Calculated properties

GaAlN2 (R-3m), +2.25% uniaxial strain along [0001] by r²SCAN → elastic strain energy 8.269 meV atom⁻¹, uniaxial stress σ (positive in tension) 13.62 GPa
LaYMo2N6 (Amm2), biaxially strained by -0.75% in the (010) plane by r²SCAN → elastic strain energy 1.121 meV atom⁻¹, average in-plane normal stress (+ tensile, − compressive) -1.664 GPa